Simulation summary

We ran DFT (r2SCAN) on tetragonal LuZrTi2P2 in I4mm, #107 ((001) in-plane biaxial strain of -1.5%) and found that its density of states within about 0.2 eV of the Fermi level is 0.629 states/eV per atom, its energy relative to the unstrained cell is 7.210 meV/atom and its mean in-plane stress, positive in tension is -4.663 GPa.
We ran SevenNet-l3i5 (machine-learned potential) on Ca6Sn2O in Fm-3m and found that its formation energy is -1.10 eV per atom.
When PtH2Br2 in Cmmm is calculated with HSE06+D3(BJ) (remark: without LO-TO splitting), the highest zone-center phonon is 2100 cm⁻¹.
We ran DFT (r2SCAN) on Mg3WP3 in Cmcm and found that its density is 4.496 g/cm³, its mean distance to the nearest neighbour is 2.477 Å, its lattice constant a is 9.761 Å, its lattice constant b is 10.39 Å, its lattice constant c is 5.095 Å and its mean distance from the P site to its 6 nearest neighbours is 2.603 Å.
When CuSb<sub>2</sub> in Pnnm is calculated with PET-OMAD-S (machine-learned potential), the lowest optical phonon at the zone centre (negative if imaginary) is 64.39 cm⁻¹.
When Ta2Tl in I4/mmm is calculated with rSCAN, the density of states within about 0.2 eV of the Fermi level is 0.630 states/eV per atom and the mean Fermi velocity is 4.435 10⁵ m/s.
We ran r2SCAN+D3(BJ) on Cd2Sc3InO8 in R-3m (-2.4% biaxial strain in the (0001) plane) and found that its energy relative to the unstrained cell is 13.19 meV/atom and its mean in-plane stress, positive in tension is -6.840 GPa.
We ran DFT (r2SCAN) on CoCu<sub>2</sub>Ru<sub>2</sub> in Immm and found that its density of states within about 0.2 eV of the Fermi level is 0.780 states/eV per atom, its spin polarisation near the Fermi level is 13.19 % and its largest spin moment on one atom is 1.986 μB.
We ran DFT (r2SCAN) on As<sub>2</sub>AuCs<sub>4</sub>Cu in C2/m ([100] axis strained uniaxially by +0.75%) (remark: without LO-TO splitting) and found that its highest zone-center phonon is 262 cm⁻¹.
We ran PET-OMat-S (machine-learned potential) on CuGe<sub>2</sub>Mg<sub>4</sub>Pt in P-6m2 (remark: without LO-TO splitting) and found that its highest zone-center phonon is 308 cm⁻¹.
When Na2InGaSe4 in I-4 is calculated with DFT (r2SCAN), the computed smallest direct gap is 2.152 eV.
When AgRbTe in P4/nmm is calculated with hybrid DFT (HSE06), the computed band gap is 1.58 eV.